First-principles data

crystal, symmetry, method, ΔEf [eV atom⁻¹]
W3CrTa4N4, No. 107, PBEsol, -0.85